Simulation summary

We ran LAK on r2SCAN geometries on an O atom (bonded to 1 Ga and 2 Zn; 2.62 Å from the defect) at an O vacancy (charge +2; the missing O was bonded to 2 In and 2 Zn; nearest metals Zn at 1.9 Å, Zn at 2.3 Å, In at 2.3 Å, In at 3.0 Å and Zn at 3.3 Å) in InGaZnO4 (amorphous, low density, 4.75 g/cm³) (remark: such values missed their lab check; a learned potential made the glass; the structure isn't a minimum in HSE06; includes a lasting rearrangement of the glass) and found that its quadrupole coupling C_Q of ¹⁷O is 5.16 MHz.